Simulation summary

With PBEsol, we obtain for a (001)-oriented tetragonal Cu4 Y1 surface (I4/mmm) (4.4 Å slab) (remark: doubtful) a DOS near EF (about ±0.2 eV) of 0.578 states/eV per atom.